DFT results

Within harmonic transition-state theory on rev-vdW-DF2, RuH(PF₂)(PF₃)(ads) → RuH(PF₃)(ads) + PF₂(ads) on Ru(0001) (remark: this method missed its lab check on barriers; the barrier may be too low, as DFT didn't follow the whole path; an earlier saddle may be higher) is found to have a log10 of the forward rate constant in s⁻¹ (200 °C) of 5.5, a log10 of the forward rate constant in s⁻¹ (300 °C) of 6.8 and a log10 of the forward rate constant in s⁻¹ (400 °C) of 7.7. Within harmonic transition-state theory on rev-vdW-DF2, the reaction CH₂C* + O* → CHC* + OH* on the Mo(111) surface (remark: this method missed its lab check on barriers) is found to have a log10 of the forward rate constant in s⁻¹ (200 °C, per site at unit coverages) of 4.5, a log10 of the forward rate constant in s⁻¹ (300 °C, per site at unit coverages) of 5.9, a log10 of the forward rate constant in s⁻¹ (400 °C, per site at unit coverages) of 6.9 and a log10 of the backward rate constant in s⁻¹ (300 °C, per site at unit coverages) of 4.9.